* Cd₂Hg₃S₂Te₃ (R3m, rhombohedral): PBEsol enthalpy of formation -0.27 eV/atom
* HfPt₂O₆ (P3̄1m, trigonal), (112̄0) slab, 10.4-Å-thick slab: PBEsol CBM depth below vacuum 6.13 eV
* RbIF (I4/mmm): PET-MAD-S 1.6 (machine-learned potential) enthalpy of formation -2.02 eV/atom
* W₂GaSi₃ (P4mm, tetragonal), neutral W on the Ga site (W_Ga), 24-atom supercell, referenced to the pure elements: vdW-DF3-opt1 (remark: doubtful: it includes the strain energy of another functional's geometry) ΔEf 1.54 eV